Calculations on C₁₈H₆S₃ (No. 4) with r2SCAN+rVV10 yield a first-neighbor distance r(C–H) of 1.08 Å, a closest C–C contact distance of 1.39 Å and a first-neighbor distance r(C–S) of 1.78 Å.
Calculations on C₂InSnTa₄ (No. 187) with r²SCAN yield a first-neighbor distance r(Ta–C) of 2.18 Å, a first-neighbor distance r(Ta–Sn) of 2.96 Å and a first-neighbor distance r(Ta–In) of 3.02 Å.
Calculations on TlCuMnTe2Se (P21/m) with r2SCAN+rVV10 yield a first-neighbor distance r(Mn–Se) of 2.52 Å, a closest Cu–Cu contact distance of 2.59 Å, a first-neighbor distance r(Cu–Te) of 2.59 Å and a first-neighbor distance r(Tl–Se) of 3.16 Å.
With r²SCAN, we obtain for AgCl₆NaTc (No. 163) a first-neighbor distance r(Tc–Cl) of 2.37 Å, a first-neighbor distance r(Na–Cl) of 2.73 Å and a first-neighbor distance r(Ag–Cl) of 2.76 Å.